When the cesium palladium uranium sulfide Cs2Pd4U6S17 in P4/mnc, tetragonal is calculated with r2SCAN meta-GGA, the density is 6.23 g/cm³.
When the Ba-Ag-Ga-Sn compound BaAgGa2Sn in Imm2, orthorhombic is calculated with r2SCAN meta-GGA, the density is 6.72 g/cm³.
We ran r2SCAN meta-GGA on the Y-Ni-Cu compound Y2Ni3Cu4 in Fmmm, orthorhombic (remark: elastically unstable) and found that its density is 7.77 g/cm³.
We ran r2SCAN meta-GGA on the La-Zn-Ga compound La2Zn3Ga in Fmmm, orthorhombic and found that its density is 6.46 g/cm³.
When Ba3CuSb2O9 in C2/m, monoclinic is calculated with r2SCAN meta-GGA (remark: elastically unstable), the density is 6.99 g/cm³.
We ran r2SCAN+U on CoSn3(PO4)4 in Pm and found that its density is 4.31 g/cm³.
We ran r2SCAN meta-GGA on MnFeGa in P63/mmc and found that its density is 7.57 g/cm³.
We ran r2SCAN meta-GGA on the Au-Al compound Au3Al in C2/m, monoclinic and found that its density is 15.2 g/cm³.
We ran r2SCAN meta-GGA on the vanadium manganese arsenide VMn2As in Fm-3m, cubic and found that its density is 6.86 g/cm³.
When the barium manganese aluminum sulfide Ba2MnAlS5 in Cmc2_1, orthorhombic is calculated with r2SCAN+rVV10, the density is 3.93 g/cm³.
When the chromium platinum antimonide CrPt5Sb in P4/mmm, tetragonal is calculated with r2SCAN meta-GGA, the density is 16.3 g/cm³.
We ran r2SCAN meta-GGA on the Ti-Mn-Au compound TiMnAu4 in P4/mmm, tetragonal (remark: elastically unstable) and found that its density is 14.6 g/cm³.
When C4H10CuIN2 in C2/m, monoclinic is calculated with r2SCAN+rVV10, the density is 2.64 g/cm³.
When CuZnGa6 in C2/m is calculated with r2SCAN meta-GGA, the density is 6.73 g/cm³.
We ran r2SCAN meta-GGA on EuYbSi4N7 in P6_3mc, hexagonal and found that its density is 5.88 g/cm³.
When the cobalt scandium telluride CoSc6Te5 in C2/m, monoclinic is calculated with r2SCAN+rVV10, the density is 5.44 g/cm³.
We ran r2SCAN meta-GGA on the Cd-In compound Cd3In in Pm-3m, cubic (remark: elastically unstable) and found that its density is 8.25 g/cm³.
When BaPd4F12 in Im-3m is calculated with r2SCAN meta-GGA, the density is 4.63 g/cm³.
When Cu3Cr(PO4)4 in Pm, monoclinic is calculated with r2SCAN meta-GGA, the density is 3.62 g/cm³.
We ran r2SCAN meta-GGA on the Sr-Au-Zn-Sn compound SrAuZnSn2 in I-4m2, tetragonal and found that its density is 7.82 g/cm³.
When Ag2HgGeSe3S in Cm, monoclinic is calculated with r2SCAN+rVV10, the density is 6.30 g/cm³.
We ran r2SCAN+rVV10 on C11H10O5 in P21 and found that its density is 1.62 g/cm³.
We ran r2SCAN meta-GGA on Zn2OF2 in Ibam, orthorhombic and found that its density is 5.21 g/cm³.
When the Fe-Ga-Al compound Fe10GaAl5 in I422, tetragonal is calculated with r2SCAN meta-GGA, the density is 6.27 g/cm³.